monoclinic RbOCN (rubidium cyanate) (Cm) by r²SCAN+rVV10 → shear modulus of elasticity 10.6 GPa, E 26.9 GPa
triclinic NiFeF6 (P-1) by r²SCAN+U → shear modulus of elasticity 42 GPa, E 93 GPa
RbF3 (Pnnm) by r²SCAN+rVV10 → shear modulus of elasticity 5.1 GPa, E 14 GPa
rhombohedral Th6Si5Te3 (R-3m) by r2SCAN → shear modulus of elasticity 42 GPa, E 107 GPa
monoclinic BiTaO4 (bismuth orthotantalate) (C2/c) by r2SCAN → shear modulus of elasticity 70 GPa, E 174 GPa
tetragonal BeCrO4 (beryllium chromate) (I-4) by r2SCAN → shear modulus of elasticity 16.3 GPa, E 33.6 GPa
rhombohedral MgCN2 (magnesium carbodiimide) (R-3m) by r²SCAN+rVV10 → shear modulus of elasticity 26.3 GPa, E 73.1 GPa
hexagonal BaThN2 (P63/mmc) by r2SCAN → shear modulus of elasticity 50 GPa, E 132 GPa
orthorhombic Na2ZnBr4 (Pmn21) by r²SCAN+rVV10 → shear modulus of elasticity 7.9 GPa, E 20.2 GPa
triclinic BaPbF6 (barium hexafluoroplumbate(IV)) (P-1) by r²SCAN+rVV10 → shear modulus of elasticity 22.7 GPa, E 58.3 GPa
cubic MgIrSb (F-43m) by r2SCAN → shear modulus of elasticity 40 GPa, E 107 GPa
rhombohedral YbMg(CO3)2 (R-3) by r2SCAN → shear modulus of elasticity 48 GPa, E 125 GPa
orthorhombic SrTm2UO7 (Cmcm) by r2SCAN → shear modulus of elasticity 70.5 GPa, E 180 GPa
BaH2SeI2 (Pnma) by r2SCAN → shear modulus of elasticity 7 GPa, E 18 GPa
cubic MgIr2Al (Fm-3m) by r2SCAN → shear modulus of elasticity 120 GPa, E 302 GPa
monoclinic Ru2InGa3 (C2) by r2SCAN → shear modulus of elasticity 70 GPa, E 185 GPa